First-principles data

Q: What does HSE06 give for monoclinic Co$_{2}$CuNi in P2$_{1}$/m, No. 11 (uniaxially strained by +3% along [100], zero transverse strain)?
A: The theoretical band gap is 0.0 eV.